Simulation summary

According to r2SCAN+rVV10, the band of the O-H stretch of hydrogen-bonded OH bonded to Hf and Si (one mode per cell) at the reacting site after the step O-H* + (O)2Hf(NEtMe)2* → (O)3Hf(NEtMe)* + HNEtMe (earlier: Hf(NEtMe)4 binds at O-H and loses NEtMe as HNEtMe, then the grafted group loses NEtMe as HNEtMe to another O-H) on SiO2 (amorphous, surface OH: 4.1 nm⁻²) (supercell cross-section 1.5 nm²) (remark: not checked against measurements; one small patch, and a learned potential made the glass; the product may have lower forms) has an IR intensity per cell from the dynamic dipole normal to the surface of 5.2 km/mol.